r2SCAN meta-GGA run on CsAu2F7 [Ccce] finished: net magnetic moment μ = 0.00 μ_B/atom